DFT-PBEsol predicts that Pb2HgI4 in C2/m has a volume of 46.9 Å³/atom.

r2SCAN+rVV10 predicts that BiPb2Zn2AsSb2 in P1 has a volume of 31.4 Å³/atom.